DFT results

Task: estimate the DFT-LDA result for a neutral Y vacancy (next to 7 Ag and 1 Ga) in Y4Ag3Ga (space group R-3m) (32-atom cell, from the pure elements) (remark: doubtful: it includes the strain energy of another functional's geometry).
Answer: formation energy 2.5 eV

Q: What does PET-OMAD-S (machine-learned potential) give for a neutral In vacancy (site 2 of 2) in monoclinic ordered In$_{0.6}$Al$_{0.4}$As (space group C2/m, #12) (30 atoms per supercell, pure elements as reference)?
A: The formation energy is 1.4 eV.

Q: What does vdW-DF-cx give for a neutral Ru vacancy in tetragonal Al$_{5}$RuMo$_{2}$ (space group P4/mmm, #123) (32 atoms per supercell, pure elements as reference) (remark: doubtful: it includes the strain energy of another functional's geometry)?
A: The formation energy is 0.4 eV.

Q: What does r2SCAN-L give for a neutral Sc vacancy in monoclinic scandium orthotantalate (space group P2/m, #10) (24 atoms per supercell, pure elements as reference) (remark: doubtful: it includes the strain energy of another functional's geometry)?
A: The formation energy is 13.3 eV.

Task: estimate the r2SCAN+D3(BJ) result for a neutral W vacancy (site 2 of 2) in orthorhombic W$_{3}$TaS$_{8}$ (space group Imm2, #44) (24 atoms per supercell, pure elements as reference).
Answer: formation energy 5.4 eV

Q: What does DFT (PBEsol) give for neutral interstitial O in trigonal AlSc$_{5}$N$_{6}$ (space group P$\bar{3}$m1, #164) (48 atoms per supercell, pure elements as reference)?
A: The formation energy is 0.6 eV.

Q: What does r2SCAN+SOC give for a neutral Te vacancy (next to 1 Ag and 3 Ni) in tetragonal Ni$_{5}$AgTe$_{8}$ (space group I$\bar{4}$m2, #119) (28 atoms per supercell, pure elements as reference) (remark: doubtful: it includes the strain energy of another functional's geometry)?
A: The formation energy is 0.7 eV.

Q: What does HSE06 hybrid DFT give for neutral interstitial He in orthorhombic Ti$_{2}$HfN$_{4}$ (space group Cmcm, #63) (42 atoms per supercell, pure elements as reference) (remark: doubtful: it includes the strain energy of another functional's geometry)?
A: The formation energy is 3.7 eV.

Task: estimate the BLYP result for a neutral Zn vacancy (next to 4 Te) in orthorhombic ordered Hg$_{0.6}$Zn$_{0.4}$Se$_{0.2}$Te$_{0.8}$ (space group Imm2, #44) (30 atoms per supercell, pure elements as reference) (remark: doubtful: it includes the strain energy of another functional's geometry).
Answer: formation energy 1.6 eV

Q: What does r2SCAN meta-GGA give for a neutral Cs vacancy in rhombohedral LaCsTe$_{2}$ (space group R$\bar{3}$m, #166) (28 atoms per supercell, pure elements as reference)?
A: The formation energy is 3.4 eV.

Q: What does rVV10 give for a neutral Hf interstitial in HfSnS4 (space group C2/m) (36-atom cell, from the pure elements)?
A: The formation energy is -3.9 eV.

Task: estimate the r2SCAN-L result for a neutral Ni vacancy in hexagonal NiTaGe (space group P$\bar{6}$2m, #189) (27 atoms per supercell, pure elements as reference) (remark: doubtful: it includes the strain energy of another functional's geometry).
Answer: formation energy 1.0 eV

Task: estimate the OFR2 result for a neutral Se vacancy in a sheet of ordered NiSe$_{0.5}$S$_{1.5}$ (36 atoms per supercell, pure elements as reference) (remark: doubtful: it includes the strain energy of another functional's geometry).
Answer: formation energy 0.7 eV

Task: estimate the PET-OMat-S (machine-learned potential) result for neutral antisite Ti on the Si sublattice (10-fold site) in orthorhombic TaTiSi$_{4}$ (space group F222, #22) (36 atoms per supercell, pure elements as reference).
Answer: formation energy 0.7 eV

Q: What does r2SCAN+D3(BJ)-ATM give for neutral antisite Mo on the Nb sublattice in rhombohedral Mo$_{6}$Nb (space group R$\bar{3}$, #148) (supercell size: 35 atoms, chemical potential limit: Nb-rich)?
A: The formation energy is 0.3 eV.

Q: What does r2SCAN meta-GGA give for neutral antisite Pd on the Pt sublattice in rhombohedral Ga$_{4}$Pd$_{3}$Pt (space group R3, #146) (32 atoms per supercell, pure elements as reference)?
A: The formation energy is 0.1 eV.

Task: estimate the DFT (PBEsol) result for a neutral Ge vacancy in Ba3Ge2Si2 (space group Immm) (35-atom cell, from the pure elements).
Answer: formation energy 1.6 eV

Task: estimate the HSE06 hybrid DFT result for neutral antisite W on the Co sublattice in orthorhombic CoRu$_{5}$MoW (space group Amm2, #38) (32 atoms per supercell, pure elements as reference) (remark: doubtful: it includes the strain energy of another functional's geometry).
Answer: formation energy 0.1 eV

Q: What does mBEEF give for a neutral vanadium vacancy (site 1 of 3) in orthorhombic CrV$_{5}$ (space group Cmmm, #65) (supercell size: 24 atoms, chemical potential limit: Cr-rich) (remark: doubtful: it includes the strain energy of another functional's geometry)?
A: The formation energy is 3.6 eV.

Task: estimate the revTPSS result for neutral antisite Ni on the Ga sublattice in hexagonal GaNi$_{2}$Ca (space group P6$_{3}$/mmc, #194) (32 atoms per supercell, pure elements as reference) (remark: doubtful: it includes the strain energy of another functional's geometry).
Answer: formation energy 1.5 eV

Task: estimate the MACE-MPA-0 (machine-learned potential) result for a neutral P vacancy (site 1 of 4) in InAl6P4As3 (space group R3m) (42-atom cell, from the pure elements) (remark: doubtful).
Answer: formation energy 3.6 eV

Task: estimate the SevenNet-0 (machine-learned potential) result for neutral antisite As on the P sublattice (site 3 of 5) in monoclinic In$_{6}$P$_{5}$As (space group Pm, #6) (24 atoms per supercell, pure elements as reference).
Answer: formation energy 0.0 eV

Task: estimate the r2SCAN meta-GGA result for neutral antisite Pd on the vanadium sublattice in tetragonal Pd$_{9}$VTi$_{2}$ (space group P4/mmm, #123) (48 atoms per supercell, pure elements as reference).
Answer: formation energy 0.7 eV

Task: estimate the r2SCAN meta-GGA result for a neutral F vacancy in K4H3F (space group I4/mmm) (32-atom cell, from the pure elements).
Answer: formation energy 6.5 eV